First-principles data

Task: estimate the PBEsol result for GaN: the GaN(10−10) surface with 1 B and 2 O added, and 1 N removed, structure 9244f8.
Answer: energy referenced to the starting point -0.24 eV

Q: What does PBEsol give for HfO2: the (−111) surface of monoclinic HfO2 with 1 N and 3 H added, and 2 O removed, structure 683c87?
A: The energy referenced to the starting point is -1.85 eV.